Computed values

Formula  Symmetry  System  Functional  Remark  Principal ¹⁷O hyperfine value (smallest in size) [MHz]  Principal ¹⁷O hyperfine value (middle in size) [MHz]  Principal ¹⁷O hyperfine value (largest in size) [MHz]  Core-polarization part of the isotropic ¹⁷O hyperfine coupling [MHz]
HfZrO4  Pc  F on O's site next to Ga on Hf's site, polar orthorhombic phase, Hf and Zr in alternate (001) planes, charge +1, spin 1/2, on the O site with 2 Hf and 1 Zr at a mean 2.11 Å, about C1 symmetry, nucleus: O with 1 Hf at 2.05 Å and 2 Zr at 2.05 to 2.17 Å, 2.76 Å from the atom with the most spin  DFT-HSE06  a lower, rearranged state exists  -1.99  -2.10  -19.0  4.48
cubic yttrium oxide  -  Hᵢ-Hf_Y pair, charge +1, spin 1/2, on the Y site with 6 O at a mean 2.28 Å, about C1 symmetry, nucleus: O with 4 Y at 2.24 to 2.32 Å and 1 H at 2.55 Å, 2.55 Å from the atom with the most spin  DFT-HSE06  this charge is never the stable one  -3.88  -3.97  -26.8  6.31
monoclinic zirconia  #14  Os_Zr, charge +2, spin 1, about C1 symmetry, nucleus: O with 1 Os at 1.88 Å and 2 Zr at 2.24 to 2.29 Å, 1.88 Å from the atom with the most spin  DFT-HSE06  -  -3.77  4.95  -25.7  9.21
monoclinic hafnium oxide  -  W_Hf-Si_Hf pair, charge -1, spin 1/2, about C1 symmetry, nucleus: O with 1 Si at 1.67 Å and 2 Hf at 2.11 to 2.19 Å, 4.89 Å from the atom with the most spin  DFT-HSE06  may be spin-contaminated  53.3  55.0  79.7  -5.37
alpha-alumina  #167  Ge_Al-Ca_Al pair, charge +2, spin 1, about C1 symmetry, nucleus: O with 3 Al at 1.86 to 1.93 Å and 1 Ca at 2.14 Å, 2.14 Å from the atom with the most spin  DFT-HSE06  -  0.06  0.28  -98.4  27.3
beta-gallium oxide  #12  Li_Ga-C_O pair, charge +1, spin 1/2, on the Ga site with 6 O at a mean 2.00 Å and the O site with 4 Ga at a mean 2.01 Å, about Cs symmetry, nucleus: O with 1 C at 1.39 Å and 1 Ga at 1.90 Å, 1.39 Å from the atom with the most spin, mean of 2 alike  DFT-HSE06  this charge is never the stable one  -6.17  -8.40  -55.5  11.3
A-type lanthanum oxide  -  Ge_La-Ge_La pair, charge -1, spin 1/2, about C1 symmetry, nucleus: O with 1 Ge at 1.82 Å and 3 La at 2.51 to 2.74 Å, 1.82 Å from the atom with the most spin  DFT-HSE06  this charge is never the stable one  -33.4  -33.6  -87.4  14.3
MgO  Fm-3m  Fe on Mg's site, charge +2, spin 2, about D4h symmetry, nucleus: O with 1 Fe at 2.09 Å and 5 Mg at 2.11 to 2.16 Å, 2.09 Å from the atom with the most spin, mean of 2 alike  DFT-HSE06  -  -9.50  -9.50  -23.3  4.82
tetragonal SrTiO3  I4/mcm  Ir on Ti's site, charge 0, spin 1/2, about C1 symmetry, nucleus: O with 1 Ir at 1.95 Å, 1 Ti at 2.00 Å and 3 Sr at 2.65 to 2.77 Å, 1.95 Å from the atom with the most spin  DFT-HSE06  some of the distortion may be the host's own  7.70  9.62  -37.1  12.1